hexagonal SrPd5 (P6/mmm), V_Pd^× (6-fold site), 36 atoms/cell by vdW-DF-cx → density of states within about 0.4 eV of the Fermi level 0.801 states/eV per atom
(110) tetragonal TiTaRu2 surface (P4/mmm), 6.5 Å slab by PET-MAD-S 1.6 (machine-learned potential) → surface energy 2.54 J/m²
(10-10) wurtzite magnesium telluride surface (P6_3mc), 4.0 Å slab by HSE06@PBE → calculated band gap 3.60 eV; vs expt.: bulk MgTe (β, wurtzite, P63mc): band gap 3.49 eV (direct)
monoclinic Hf2ZrSTeSe4 (Cm) by r2SCAN+D3(BJ) → mean distance from Se to its 3 nearest neighbours 2.670 Å, mean distance from Te to its 3 nearest neighbours 2.893 Å